DFT results

crystal  space group  system  theory  remark  result
AuInSSe  P3m1  -  r²SCAN  -  DOS within ~0.2 eV of EF 0.144 states/eV per atom
Ti3NbSi2Ge2  Pmmm, No. 47  pressurized to 16 GPa  GGA-PBEsol  -  DOS within ~0.2 eV of EF 0.554 states/eV per atom
HfTa2NbC4  Cm, No. 8  biaxial ε∥ = -1.5%, (001) plane  DFT-LDA  -  DOS within ~0.2 eV of EF 0.309 states/eV per atom; strain energy 11.72 meV atom⁻¹; average of the two in-plane principal stresses (tension taken as positive) -11.68 GPa
Si2CSn  Pmm2, No. 25  pressurized to 9 GPa  GGA-PBEsol  -  DOS within ~0.2 eV of EF 0.237 states/eV per atom; Fermi-surface average of vF 8.887 10⁵ m/s
Mn2CuAl  Pmmm, No. 47  -  RPBE  -  DOS within ~0.2 eV of EF 0.753 states/eV per atom; Fermi-surface average of vF 3.323 10⁵ m/s; spin polarization around the Fermi energy -42.95 %; maximum atom-resolved spin moment 2.742 Bohr magnetons
Hf2GeSn  P3m1  -  DFT-LDA  -  DOS within ~0.2 eV of EF 1.093 states/eV per atom
Sr2Ag2AsPb  P-6m2, No. 187  -  GGA-PBEsol  -  DOS within ~0.2 eV of EF 0.428 states/eV per atom
Bi2FeAlO6  Fm-3m  -  TPSS  -  DOS within ~0.2 eV of EF 0.683 states/eV per atom; spin polarization around the Fermi energy -17.85 %; maximum atom-resolved spin moment 3.058 Bohr magnetons
GaAlNP  Pmm2  +2% biaxial strain in the (001) plane, other dimensions held  GGA-PBE  doubtful  DOS within ~0.2 eV of EF 0.026 states/eV per atom
Ni2Cu3Al3  P4mm, No. 99  pressurized to 15 GPa  GGA-PBE  -  DOS within ~0.2 eV of EF 0.367 states/eV per atom
Ag6ZnSn  Pmm2, No. 25  pressurized to 10 GPa  PBEsol+SOC  -  DOS within ~0.2 eV of EF 0.314 states/eV per atom
AgGaSeTe  R3m, No. 160  fixed InGaSeTe cell  DFT-LDA  -  DOS within ~0.2 eV of EF 0.806 states/eV per atom; Fermi-surface average of vF 3.695 10⁵ m/s
Sn3CGe2  I-4m2  +3% uniaxial strain along [110]  GGA-PBEsol  -  DOS within ~0.2 eV of EF 0.171 states/eV per atom; strain energy 4.552 meV atom⁻¹; uniaxial stress σ (positive in tension) 2.154 GPa
bismuth vanadate (BiVO4)  P-4m2, No. 115  -  GGA-PBE  -  DOS within ~0.2 eV of EF 0.308 states/eV per atom
CoBi  P63/mmc  -  r²SCAN  -  DOS within ~0.2 eV of EF 0.763 states/eV per atom; Fermi-surface average of vF 4.719 10⁵ m/s
TaMoS4  Cm, No. 8  biaxial ε∥ = -0.75%, (100) plane  PW91  -  DOS within ~0.2 eV of EF 0.461 states/eV per atom
LaMnAu2  P4/mmm, No. 123  biaxial ε∥ = +2%, (001) plane  revPBE  -  DOS within ~0.2 eV of EF 0.707 states/eV per atom; Fermi-surface average of vF 4.125 10⁵ m/s; spin polarization around the Fermi energy -33.07 %; maximum atom-resolved spin moment 3.934 Bohr magnetons
Ti2InC  P6_3/mmc, No. 194  pressurized to 12 GPa  PW91  -  DOS within ~0.2 eV of EF 0.309 states/eV per atom
Ga3NAs2  Imm2, No. 44  -  GGA-PBEsol  -  DOS within ~0.2 eV of EF 0.038 states/eV per atom; G_VRH 51.99 GPa; Young's modulus (Voigt–Reuss–Hill average) 130.8 GPa
HfMoCO  P3m1  -  DFT-LDA  -  DOS within ~0.2 eV of EF 0.390 states/eV per atom; Fermi-surface average of vF 2.483 10⁵ m/s
WReS2Te2  P-6m2, No. 187  fixed VReS2Te2 cell  r2SCAN+rVV10  -  DOS within ~0.2 eV of EF 0.451 states/eV per atom
HfWMo2N4  P2/m  at 8 GPa  SCAN  -  DOS within ~0.2 eV of EF 0.421 states/eV per atom
HfWO4  P4/mmm, No. 123  +1.5% strain along the [001] axis, no transverse cell relaxation  revPBE  -  DOS within ~0.2 eV of EF 0.768 states/eV per atom
Tl2SbBi  P4mm, No. 99  fixed In2SbBi cell  PBE+D3(BJ)  -  DOS within ~0.2 eV of EF 0.449 states/eV per atom; Fermi-surface average of vF 6.311 10⁵ m/s
NiCu2Al  P2/m, No. 10  biaxially strained by +1% in the (001) plane, cell otherwise fixed  DFT-LDA  -  DOS within ~0.2 eV of EF 0.455 states/eV per atom; Fermi-surface average of vF 5.317 10⁵ m/s
vanadium nitride (VN)  P6_3/mmc, No. 194  biaxial ε∥ = -1%, (0001) plane  GGA-PBEsol  -  DOS within ~0.2 eV of EF 0.413 states/eV per atom; Fermi-surface average of vF 2.876 10⁵ m/s; strain energy 3.689 meV atom⁻¹; average of the two in-plane principal stresses (tension taken as positive) -7.205 GPa
RuMo2Si6  P-3m1, No. 164  -  PBEsol+SOC  -  DOS within ~0.2 eV of EF 0.551 states/eV per atom
CuCd4As3  P-6m2  -  GGA-PBEsol  -  DOS within ~0.2 eV of EF 0.333 states/eV per atom
marcasite-type nickel diantimonide  -  biaxial ε∥ = -0.8%, (010) plane  GGA-PBEsol  -  DOS within ~0.2 eV of EF 0.410 states/eV per atom; strain energy 1.704 meV atom⁻¹; average of the two in-plane principal stresses (tension taken as positive) -1.621 GPa
RuCuAl2  Cmme, No. 67  -  GGA-PBEsol  -  DOS within ~0.2 eV of EF 0.479 states/eV per atom
Fe2CoPt  R3m, No. 160  -  LDA (VWN)  -  DOS within ~0.2 eV of EF 1.037 states/eV per atom; Fermi-surface average of vF 2.710 10⁵ m/s; spin polarization around the Fermi energy -60.12 %; maximum atom-resolved spin moment 2.762 Bohr magnetons
CuSbF4  Cmmm, No. 65  pressurized to 12 GPa  LAK  doubtful  DOS within ~0.2 eV of EF 0.437 states/eV per atom